Computed values

r2SCAN+SOC run on Cs2F5Mo in No. 123, -0.75% biaxial strain in the (001) plane (remark: not the ground state) finished: net magnetization = 0.37 μB per atom